According to r2SCAN meta-GGA, In3CuPt12 (space group P4/mmm) has a resistivity times mean free path along worst axis of 15.5 ×10⁻¹⁶ Ω m².
At the r2SCAN meta-GGA level, CoTmC2 (space group Amm2) shows a resistivity times mean free path along worst axis of 31.8 ×10⁻¹⁶ Ω m².
According to r2SCAN meta-GGA, PbRh6U (space group P4/mmm) has a resistivity times mean free path along worst axis of 11.0 ×10⁻¹⁶ Ω m².
According to r2SCAN meta-GGA, Sn2Nb (space group P6222) has a resistivity times mean free path along worst axis of 22.5 ×10⁻¹⁶ Ω m².